compound & symmetry & functional & calculated band gap [eV] \\
\hline
AuTlI4 & C2/m & rev-vdW-DF2 & 0.25 \\